Compound & Space group & Theory & Remark & Electron effective mass [m_e] \\
\hline
BaSrAl3GaO8 & P3 & DFT (r2SCAN) & - & 0.41 \\
NaLiTe (sodium lithium telluride) & P42/mmc & DFT-LDA & - & 0.22 \\
TiMnRhGe (titanium manganese rhodium germanide) & F-43m & HSEsol & - & 3.64 \\
Ba2Sr2O3 (barium strontium oxide) & Cmm2 & DFT (PBEsol) & doubtful: the gap is so narrow that the bands may be inverted & 0.26 \\
InAl4P2Sb3 & Cm & r2SCAN-L & doubtful & 0.36 \\
KLu2NbO6 (potassium lutetium niobium oxide) & R3 & DFT (PBEsol) & doubtful & 3.36 \\
Zn6S2Te3Se & P1 & DFT-LDA & - & 0.11 \\
Mg3CdO2S2 & C2 & DFT-LDA & - & 0.23 \\
TiSiO4 & P2/c & DFT-LDA & - & 1.56 \\
ordered Hg0.25Zn0.75Te & P3m1 & DFT (PBEsol) & - & 0.05 \\
Ga2BAs2Sb & Imm2 & DFT (PBEsol) & - & 0.16 \\
BiSc3In2N6 & P3m1 & HSEsol & - & 0.49 \\